DFT results

r²SCAN run on amorphous In-Ga-Zn-O (In:Ga:Zn = 2:1:3), O atom (bonded to 2 In and 2 Zn; 3.80 Å from the defect) at an O vacancy holding one H (charge -1; as H on metal; the missing O was bonded to 3 In and 1 Zn; nearest metals In at 2.0 Å, Zn at 2.4 Å, In at 2.4 Å, In at 2.5 Å and Zn at 2.9 Å) (remark: such values missed their lab check; a learned potential made the glass; metals trap two of the electrons, and in HSE06 such forms are almost never as stable as charge +1; includes a lasting rearrangement of the glass) finished: ¹⁷O quadrupole coupling constant (C_Q) = 3.79 MHz, η (EFG) = 0.38
HSE06 on r2SCAN geometries run on amorphous Ga-Zn-O with Ga:Zn = 1:2, O atom (bonded to 1 Ga and 3 Zn; 2.84 Å from the defect) at an O vacancy with one H 2.4 Å away (charge -1; as H on metal; the missing O was bonded to 1 Ga and 3 Zn; the metals nearest to the vacant site are Zn at 1.6 Å, Ga at 1.8 Å, Zn at 2.0 Å, Zn at 2.5 Å and Zn at 3.5 Å) (remark: such values missed their lab check; a learned potential made the glass; metals trap two of the electrons, and in HSE06 such forms are almost never as stable as charge +1) finished: ¹⁷O quadrupole coupling constant (C_Q) = 3.43 MHz
HSE06 on r2SCAN geometries run on amorphous In-Ga-Zn oxide (In:Ga:Zn = 1:4:1), O atom (neighbours Ga at 1.92 Å (which has 4 O), Zn at 2.13 Å (4 O), In at 2.14 Å (6 O), In at 2.16 Å (5 O); 3.77 Å from the defect) at an O vacancy holding two H (charge 0; as two H on metals; the missing O was bonded to 2 Ga and 1 Zn; nearest metals Ga at 1.8 Å, Ga at 2.4 Å, Zn at 2.6 Å, Ga at 3.0 Å and Ga at 3.6 Å) (remark: such values missed their lab check; a learned potential made the glass; includes a lasting rearrangement of the glass) finished: ¹⁷O quadrupole coupling constant (C_Q) = 2.80 MHz, η (EFG) = 0.13
HSE06 on r2SCAN geometries run on amorphous In-Zn oxide (In:Zn = 5:1), O atom (bonded to 4 In; 3.00 Å from the defect) at an O vacancy holding one H (charge -1; as H on metal; the missing O was bonded to 3 In; nearest metals In at 1.9 Å, In at 2.0 Å, In at 3.4 Å, In at 3.5 Å and Zn at 3.5 Å) (remark: such values missed their lab check; a learned potential made the glass; it may ionize in a larger cell; metals trap two of the electrons, and in HSE06 such forms are almost never as stable as charge +1) finished: ¹⁷O quadrupole coupling constant (C_Q) = -2.74 MHz